{"formula": "InAl₂C", "sg": "P6₃/mmc, No. 194", "case": "(101̄0) face, 8.1 Å film", "xc": "HISS", "calculated band gap Eg [eV]": 0.00}
{"formula": "Mg₂Ge₃O₈", "sg": "P6₃mc, No. 186", "case": "Zn-for-Mg substitution (ZnMg) (4-fold site), 1 in 4", "xc": "HSE06", "calculated largest eigenvalue gap in the neighborhood of the Fermi level [eV]": 4.686, "calculated HOMO-LUMO gap [eV]": 4.686}
{"formula": "Ti₄Co₇Ge₆", "sg": "Im3̄m, No. 229", "case": "Al-for-Ge substitution (AlGe), 1 in 12", "xc": "PBEsol+DMFT", "max. long-lived d moment (PM state) [μB]": 0.155, "largest instantaneous d-shell magnetic moment [μB]": 1.611}
{"formula": "zinc blende Sn₀.₅Ge₀.₅", "xc": "LAK", "mean atomic volume [A^3/atom]": 30.7}
{"formula": "Hf₃Rh₃Ni₂B", "sg": "P6̄2m, No. 189", "case": "neutral Ni-site vacancy (VNi), 27-atom cell", "xc": "r2SCAN", "mean outward NN displacement Δr around the defect [Å]": -0.034, "max. displacement of host atoms [Å]": 0.075}
{"formula": "RhPt8Pd2", "sg": "C2/m", "case": "(100) surface, 6.8 Å film", "xc": "HSE06", "remark": "doubtful: it includes the strain energy of another functional's geometry", "surface formation energy [J/m^2]": 1.74}
{"formula": "Pt7PdGe3Si5", "sg": "Pm", "case": "neutral Si vacancy (site 4 of 5), 32-atom cell", "xc": "r2SCAN", "density of states within about 0.4 eV of the Fermi energy [states/eV per atom]": 0.223}
{"formula": "Mg₂AgAlS₄", "sg": "I4̄2m, No. 121", "xc": "r2SCAN", "calculated largest eigenvalue gap in the neighborhood of the Fermi level [eV]": 2.946, "calculated HOMO-LUMO gap [eV]": 2.946}
{"formula": "V₄ZnC₂S", "sg": "P6̄m2, No. 187", "case": "neutral C antisite on the S site (C(S)), 32-atom cell, from the pure elements", "xc": "r2SCAN", "E_f [eV]": 1.24}
{"formula": "TiVAl₂", "sg": "P4/mmm, No. 123", "case": "Sc-for-Ti substitution (Sc(Ti)), 1 in 9", "xc": "r²SCAN+D3(BJ)-ATM", "density of states within about 0.4 eV of the Fermi energy [states/eV per atom]": 0.693}
{"formula": "Nb₅Mo₄", "sg": "I4/mmm, No. 139", "xc": "PBEsol", "C33 [GPa]": 401.2, "C44 [GPa]": 71.59, "Poisson's ratio νH in the Hill approximation": 0.326, "speed of sound (longitudinal, polycrystalline) [km s⁻¹]": 5.992, "transverse sound velocity vt of the polycrystalline aggregate [km s⁻¹]": 3.045, "Debye temperature derived from elastic moduli [K]": 399.6}
{"formula": "Mg₃Au₂In", "sg": "P4/mmm, No. 123", "case": "(110) face, 9.4 Å film", "xc": "r2SCAN", "surface formation energy [J/m^2]": 0.78}
{"formula": "rhombohedral Mn₅Al₈", "case": "Re-for-Mn substitution (ReMn) (next to 6 Al and 6 Mn), 1 in 10", "xc": "PBEsol", "remark": "doubtful", "ΔE_sub [eV]": 0.20}
{"formula": "Nb₅Te₄", "sg": "I4/m, No. 87", "case": "(110) face, 14.5 Å film", "xc": "PBEsol", "density of states within about 0.2 eV of the Fermi energy [states/eV per atom]": 0.552}
{"formula": "Ca₃Ga₄Al₂", "sg": "C2/m, No. 12", "xc": "r2SCAN", "formation enthalpy [eV/atom]": -0.50}
{"formula": "HfZrIr3W", "sg": "R3m", "xc": "r2SCAN", "remark": "doubtful: the cell and its end members may not have kept one structure", "formation energy referenced to the F4̄3m phases of HfZrW₄ and HfZrIr₄ [meV per atom]": -112.7}
{"formula": "SrCaMgAsSb", "sg": "Cmc2₁, No. 36", "xc": "PET-OMAD-S (machine-learned potential)", "formation enthalpy [eV/atom]": -1.02}
{"formula": "In2S3", "sg": "R-3c", "case": "Fe substituting for In, 1 in 16", "xc": "GAM", "calculated largest eigenvalue gap in the neighborhood of the Fermi level [eV]": 0.712, "calculated HOMO-LUMO gap [eV]": 0.712, "experiment": "undoped In2S3 (β, I41/amd): band gap 2.0 eV (direct)"}
{"formula": "Ge₉S₉AsSe₈", "case": "free-standing 2D crystal, middle pair", "xc": "LDA", "remark": "doubtful: it includes the strain energy of another functional's geometry", "pair association energy (negative favors association) [eV]": -0.652}
{"formula": "HfCo2Al5", "sg": "I4/mmm", "case": "Au substituting for Co, 1 in 8", "xc": "r²SCAN+rVV10", "remark": "doubtful: it includes the strain energy of another functional's geometry", "ΔE_sub [eV]": 0.71}
{"formula": "HgS", "sg": "P42/mnm", "case": "In substituting for Hg, 1 in 16", "xc": "r2SCAN", "lattice parameter a [Å]": 7.224, "c-axis lattice parameter [Å]": 4.233, "⟨dNN⟩ (dopant site, 4-fold coordination) [Å]": 2.507, "ΔV_atom/V_atom [%]": 0.975}
{"formula": "RuCoNiAl", "sg": "I4̄m2, No. 119", "xc": "PBEsol", "formation enthalpy [eV/atom]": -0.17}
{"formula": "W₈Cr", "sg": "I4/mmm, No. 139", "case": "neutral W-site vacancy (VW) (14-fold site), 27-atom cell, W-rich", "xc": "HSE06", "remark": "doubtful: it includes the strain energy of another functional's geometry", "E_f [eV]": 4.29}
{"formula": "Mn3Si4", "sg": "I4/mmm", "case": "(001) surface, 9.2 Å film", "xc": "r²SCAN+rVV10", "remark": "doubtful: it includes the strain energy of another functional's geometry", "surface formation energy [J/m^2]": 2.68}
{"formula": "Hf₃TaFe₄", "sg": "P4/mmm, No. 123", "case": "(110) face, 4.3 Å film", "xc": "PBEsol", "surface formation energy [J/m^2]": 2.31}
{"formula": "strontium dialuminate (SrAl₄O₇)", "sg": "C2/c, No. 15", "case": "Mo-for-Sr substitution (MoSr), 1 in 4", "xc": "PBEsol", "M_tot per cell [μB]": 4, "maximum site-projected spin moment [μB]": 2.474}
{"formula": "Zr2RuZn", "sg": "P4/mmm", "case": "Ir substituting for Ru, 1 in 8", "xc": "r2SCAN", "lattice parameter a [Å]": 3.272, "c-axis lattice parameter [Å]": 6.686, "⟨dNN⟩ (dopant site, 8-fold coordination) [Å]": 2.840, "ΔV_atom/V_atom [%]": 0.094}
{"formula": "Ba₂Pt₃AuGa₄", "sg": "P4̄m2, No. 115", "case": "neutral interstitial Au (Auᵢ), 30-atom cell, from the pure elements", "xc": "optB86b-vdW", "remark": "doubtful: it includes the strain energy of another functional's geometry", "E_f [eV]": 1.06}
{"formula": "K2PbSnAs2", "sg": "P3m1", "case": "neutral As-on-Sn antisite, 24-atom cell", "xc": "r2SCAN", "remark": "doubtful: the moment doesn't fit the electron count, so bands are partly filled on this k-mesh", "calculated HOMO-LUMO gap [eV]": 0.000}
{"formula": "LaNbSi₃", "sg": "P6₃/mmc, No. 194", "xc": "r2SCAN", "density of states within about 0.4 eV of the Fermi energy [states/eV per atom]": 0.411}
{"formula": "Ir₃Rh₅Co₈", "sg": "P3m1, No. 156", "case": "Fe-for-Co substitution (FeCo) (site 8 of 8), 12.5% Fe", "xc": "PBEsol", "lattice parameter a [Å]": 2.626, "c-axis lattice parameter [Å]": 33.21, "⟨dNN⟩ (dopant site, 12-fold coordination) [Å]": 2.587, "ΔV_atom/V_atom [%]": 0.411}
{"formula": "Ta₂RuSi₂", "sg": "C2/m, No. 12", "case": "(001) face, 7.9 Å film", "xc": "r²SCAN+rVV10", "surface formation energy [J/m^2]": 3.00}